Simulation summary

| crystal | space group | system | functional | result |
|---|---|---|---|---|
| Cu2CoSnSe4 (copper cobalt tin selenide) | I-42m | - | r²SCAN+rVV10 | ΔH_f -0.33 eV per atom |
| CrTlSe2 | P-3m1 | - | DFT (r2SCAN) | density 7.24 g cm⁻³; ΔE vs. competing phases -5 meV atom⁻¹; cohesive energy per atom 3.38 eV per atom; D(E_F) 0.04 per eV per atom |
| Ag3NaO2 | Ibam | - | DFT (r2SCAN) | density 6.61 g cm⁻³; ΔE vs. competing phases -34 meV atom⁻¹; cohesive energy per atom 3.13 eV per atom |
| Ca2SrN2 | P-3m1 | - | DFT (r2SCAN) | atomic volume 18.4 Å³/atom |
| Tl2SiTeO6 | P-31c | compare: mixture | DFT (PBEsol) | PBEsol equilibrium volume 16.60 Å³/atom; formation energy calculated with the PBEsol functional -1.501 eV per atom |
| NiMnThSi2 | P4_2/mmc | - | DFT (r2SCAN) | ΔH_f -0.71 eV per atom |
| Ba2MgB2O6 | R-3m | - | hybrid DFT (HSE06) | calculated direct band gap 6.61 eV |
| CuCo7Fe8 | Pm-3m | - | DFT (r2SCAN) | ΔH_f -0.16 eV per atom |
| V2TiGeSi | I4/mmm | - | DFT (r2SCAN) | atomic volume 14.0 Å³/atom |
| MoCa2N3 | C2/m | - | DFT (PBE) | density 3.59 g cm⁻³; ΔE vs. competing phases 113 meV atom⁻¹; cohesive energy per atom 5.19 eV per atom |
| Eu2Li4KSb4 | Immm | - | DFT (r2SCAN) | site magnetic moment (max.) 6.81 μ_B; saturation magnetization 0.00 T; abs((N_↑ − N_↓)/(N_↑ + N_↓)) at E_F 0.0 %; E(lowest non-FM order) − E(FM) -3 meV per magnetic atom |
| BiLiO2 | Iba2 | - | DFT (r2SCAN) | density 7.01 g cm⁻³; cohesive energy per atom 3.99 eV per atom |